DFT results

We ran ωB97M-V//ωB97X-D3(BJ) on the reaction BiF4(g) → BiF3(g) + F(g) (remark: not checked against measurements) and found that its bond dissociation energy at 0 K is 0.95 eV. When a two-atom system of uncharged Li and Al in free space (lowest electronic state found, relative to the separate atoms) is calculated with scalar-relativistic MP2 (remark: not checked against measurements), the interaction energy (0.25 Å apart) is 641.8 eV, the interaction energy (0.3 Å apart) is 458.0 eV, the interaction energy (0.35 Å apart) is 343.7 eV, the interaction energy (0.4 Å apart) is 261.2 eV, the interaction energy (0.45 Å apart) is 198.3 eV and the interaction energy (0.5 Å apart) is 150.9 eV.